Simulation summary

ZrAuGa (F-43m) | PET-OMat-S (machine-learned potential) | average volume per atom 20.9 Å³/atom